DFT results

- Re2SSe3, sheet: r2SCAN electronic density of states near the Fermi level (within about 0.2 eV) 0.265 states/eV per atom
- SnCu intermetallic [P4/mmm]: PBE electronic density of states near the Fermi level (within about 0.2 eV) 0.394 states/eV per atom, mean magnitude of the group velocity on the Fermi surface 12.01 10⁵ m/s, elastic tensor component C11 76.97 GPa, elastic tensor component C12 60.70 GPa, elastic tensor component C13 74.08 GPa, elastic tensor component C33 78.80 GPa
- Al4TeSeP2 [Fmm2]: PBEsol electronic density of states near the Fermi level (within about 0.2 eV) 0.311 states/eV per atom
- delta-titanium(III) nitride, +1% axial strain in the [111] direction: r2SCAN electronic density of states near the Fermi level (within about 0.2 eV) 0.416 states/eV per atom, mean magnitude of the group velocity on the Fermi surface 7.174 10⁵ m/s
- TeMoO6 [P4/mmm]: PBEsol (remark: doubtful) electronic density of states near the Fermi level (within about 0.2 eV) 0.118 states/eV per atom
- CdGeAs4P2 [P-6m2], pressure: 3 GPa: PBE+D3(BJ) electronic density of states near the Fermi level (within about 0.2 eV) 0.314 states/eV per atom
- Nb3VCN3 [Pmm2], -1% uniaxial strain along [010]: r2SCAN electronic density of states near the Fermi level (within about 0.2 eV) 0.521 states/eV per atom
- Ti3NiSi4 [Pm]: AM05 electronic density of states near the Fermi level (within about 0.2 eV) 0.490 states/eV per atom